Computed values

r2SCAN meta-GGA run on Al8Mg3Y [P3m1, #156] finished: calculated bandgap = 0.00 eV
GW (G0W0@r2SCAN) run on In3PO4 [P6_3, #173] finished: calculated minimum direct energy gap = 2.79 eV, quasiparticle residue at the top of the valence band = 0.78, Z(CBM) = 0.79, calculated band gap with SOC = 1.85 eV, calculated lowest direct bandgap including spin-orbit interaction = 2.78 eV